First-principles data

Within GFN1-xTB (tight binding), SnGeSi4 (space group P3m1) (remark: without LO-TO splitting) is found to have a highest phonon wavenumber at q = 0 (without LO–TO splitting) of 474 cm⁻¹.
KBa2BiO5 (space group Immm) (-1% biaxial strain in the (010) plane) was studied in r2SCAN (remark: without LO-TO splitting), where its highest phonon wavenumber at q = 0 (without LO–TO splitting) equals 577 cm⁻¹.
Within PBEsol, ordered In0.2Al0.8Sb0.2As0.8 (space group Imm2, #44) ((001)-plane biaxial strain: +1.5%) (remark: without LO-TO splitting) is found to have a highest phonon wavenumber at q = 0 (without LO–TO splitting) of 354 cm⁻¹.
ZrTaAl (space group Imma, #74) was studied in PBEsol (remark: without LO-TO splitting), where its highest phonon wavenumber at q = 0 (without LO–TO splitting) equals 424 cm⁻¹.
Nb2InB2 (space group Cmmm, #65) was studied in PBEsol (remark: without LO-TO splitting), where its highest phonon wavenumber at q = 0 (without LO–TO splitting) equals 959 cm⁻¹.
Within PET-OMat-S (machine-learned potential), Al5N2P3 (space group Imm2, #44) (using the Al5N2As3 cell parameters) (remark: without LO-TO splitting) is found to have a highest phonon wavenumber at q = 0 (without LO–TO splitting) of 626 cm⁻¹.
Within PBEsol, Au3PSe4 (space group I-42m, #121) (remark: without LO-TO splitting) is found to have a highest phonon wavenumber at q = 0 (without LO–TO splitting) of 320 cm⁻¹.
Within PET-OMat-S (machine-learned potential), AuAlTe2 (space group I-42d) (remark: without LO-TO splitting) is found to have a highest phonon wavenumber at q = 0 (without LO–TO splitting) of 292 cm⁻¹.